[PBEsol] double perovskite Ba2ZnMoO6, biaxial ε_∥ = -2.25%, (001) plane: energy relative to the unstrained structure = 8.818 meV per atom, mean in-plane stress σ_∥ (positive = tensile) = -4.933 GPa
[PET-MAD-S 1.6 (machine-learned potential)] Ga7Te10 in R32, +2% biaxial strain in the (0001) plane: energy relative to the unstrained structure = 2.753 meV per atom, mean in-plane stress σ_∥ (positive = tensile) = 0.677 GPa
[revPBE] In4GaAlN6 in Cm, [001] axis strained uniaxially by +1%: energy relative to the unstrained structure = 0.739 meV per atom, uniaxial stress (tension positive) = 1.602 GPa
[GFN1-xTB (tight binding)] Sn6S in P-31c, biaxial ε_∥ = -0.5%, (0001) plane: energy relative to the unstrained structure = 0.702 meV per atom, mean in-plane stress σ_∥ (positive = tensile) = -1.353 GPa
[LDA] In6AlP4As3 in R3m, +0.5% uniaxial strain along [0001]: energy relative to the unstrained structure = 0.220 meV per atom, uniaxial stress (tension positive) = 0.545 GPa
[PET-OMAD-S (machine-learned potential)] hcp Mg in P63/mmc, +1.5% biaxial strain in the (10-10) plane: energy relative to the unstrained structure = 2.018 meV per atom, mean in-plane stress σ_∥ (positive = tensile) = 0.947 GPa
[PET-OMat-S (machine-learned potential)] hafnium silicon selenide in P4/nmm, biaxial ε_∥ = -2%, (001) plane (remark: doubtful: it relaxed to a cell whose proportions differ from the given one's by over 8%): energy relative to the unstrained structure = 0.159 meV per atom, mean in-plane stress σ_∥ (positive = tensile) = -1.206 GPa
[r2SCAN] Sn3Ge4Te7 in C2/m, +1.5% biaxial strain in the (010) plane: energy relative to the unstrained structure = 3.837 meV per atom, mean in-plane stress σ_∥ (positive = tensile) = 1.376 GPa
[PBE+D3] CaMgGe in F-43m, biaxial ε_∥ = -3%, (111) plane: energy relative to the unstrained structure = 12.65 meV per atom, mean in-plane stress σ_∥ (positive = tensile) = -2.742 GPa
[PBEsol] NaLiW2O4 in C2/m, [010] axis strained uniaxially by +4.5% (remark: doubtful): energy relative to the unstrained structure = 20.61 meV per atom
[PBE] Mg3Zn2O5 in C2/m, biaxial ε_∥ = +0.8%, (001) plane: energy relative to the unstrained structure = 0.976 meV per atom, mean in-plane stress σ_∥ (positive = tensile) = 2.190 GPa
[PBE] ScCu3In2O6 in C2/m, [100] axis strained uniaxially by -0.75%: energy relative to the unstrained structure = 0.456 meV per atom, uniaxial stress (tension positive) = -1.356 GPa
[EAM (force field)] TaW in Cmmm, uniaxial [010] strain of +3%, laterally clamped: energy relative to the unstrained structure = 17.92 meV per atom, uniaxial stress (tension positive) = 11.10 GPa
[MACE-MPA-0 (machine-learned potential)] HfRu2IrO8 in C2/m, [100] axis strained uniaxially by +2.4%: energy relative to the unstrained structure = 1.883 meV per atom, uniaxial stress (tension positive) = 2.391 GPa
[Buckingham (force field)] rutile (titania), (001) plane strained biaxially by +2.4%, remaining dimensions unchanged: energy relative to the unstrained structure = 18.53 meV per atom, mean in-plane stress σ_∥ (positive = tensile) = 11.45 GPa
[GFN1-xTB (tight binding)] NbTi5O12 in C2/m, (001) plane strained biaxially by -2.4%, remaining dimensions unchanged: energy relative to the unstrained structure = 11.56 meV per atom, mean in-plane stress σ_∥ (positive = tensile) = -8.753 GPa
[PBE] SrZrGaSb in Amm2, [100] axis strained uniaxially by -2% (remark: doubtful): energy relative to the unstrained structure = 1.761 meV per atom
[PBE] strontium iodide in Pnma, [100] axis strained uniaxially by -0.75%: energy relative to the unstrained structure = 0.147 meV per atom, uniaxial stress (tension positive) = -0.126 GPa
[PET-OMAD-S+D3(BJ) (machine-learned potential)] ZrRuN2 in R-3m, biaxial ε_∥ = -1%, (0001) plane: energy relative to the unstrained structure = 3.924 meV per atom, mean in-plane stress σ_∥ (positive = tensile) = -6.211 GPa
[PET-OMat-S+D3(BJ) (machine-learned potential)] AlB5N6 in P3m1, -2% uniaxial strain along [1-100]: energy relative to the unstrained structure = 5.909 meV per atom, uniaxial stress (tension positive) = -14.42 GPa
[PBE] Zn2STe in P3m1, +3.38% shear strain between [1-100] and [11-20]: energy relative to the unstrained structure = 2.251 meV per atom, τ = 0.869 GPa
[rev-vdW-DF2] Ge2SSe, sheet, in-plane ε_xx = ε_yy = +1%: energy relative to the unstrained structure = 1.361 meV per atom, mean in-plane 2D stress (positive = tensile) = 0.551 N/m
[LDA] Ga3P2As in P3m1, [0001] axis strained uniaxially by +2.25%: energy relative to the unstrained structure = 5.010 meV per atom, uniaxial stress (tension positive) = 3.493 GPa
[PBEsol] GeSc2Se2Te2 in I-4m2, biaxial ε_∥ = -1%, (001) plane: energy relative to the unstrained structure = 2.870 meV per atom, mean in-plane stress σ_∥ (positive = tensile) = -1.679 GPa
[MACE-MPA-0 (machine-learned potential)] SnGeSb4Te8, sheet, in-plane ε_xx = ε_yy = +2%: energy relative to the unstrained structure = 4.675 meV per atom, mean in-plane 2D stress (positive = tensile) = 1.529 N/m
[PBEsol] Mg6SeTe5 in Cmmm, biaxial ε_∥ = +0.8%, (001) plane: energy relative to the unstrained structure = 1.062 meV per atom, mean in-plane stress σ_∥ (positive = tensile) = 0.855 GPa
[PBEsol] TiSi2O6 in C222, +2% uniaxial strain along [100]: energy relative to the unstrained structure = 2.033 meV per atom, uniaxial stress (tension positive) = 2.140 GPa
[PET-OMat-S (machine-learned potential)] Fe6PtNi in P4/mmm, [110] axis strained uniaxially by -0.75% (remark: doubtful: it relaxed to a cell whose proportions differ from the given one's by over 8%): energy relative to the unstrained structure = 0.176 meV per atom, uniaxial stress (tension positive) = -0.633 GPa
[MACE-MPA-0 (machine-learned potential)] WNb6 in Fmmm, -1.2% uniaxial strain along [100]: energy relative to the unstrained structure = 1.727 meV per atom, uniaxial stress (tension positive) = -2.561 GPa
[CHGNet 0.3.0 (machine-learned potential)] GeSiN2O in Cm, biaxial ε_∥ = -2.25%, (001) plane: energy relative to the unstrained structure = 7.524 meV per atom, mean in-plane stress σ_∥ (positive = tensile) = -3.921 GPa
[PET-MAD-S 1.6 (machine-learned potential)] TaTi4C5 in R-3m, biaxial ε_∥ = -1.5%, (0001) plane: energy relative to the unstrained structure = 7.629 meV per atom, mean in-plane stress σ_∥ (positive = tensile) = -7.975 GPa
[SevenNet-0 (machine-learned potential)] InGaAl2O6 in Cm, -2% biaxial strain in the (010) plane: energy relative to the unstrained structure = 8.051 meV per atom, mean in-plane stress σ_∥ (positive = tensile) = -5.782 GPa